Calculated properties

InAl3P4 in P-43m, N on P's site, an ordered alloy
functional: DD-RSH-CAM
d_min(N–Al), q = 0: 1.98 Å
nitrogen displacement from the lattice site in the 0 charge state: 0.05 Å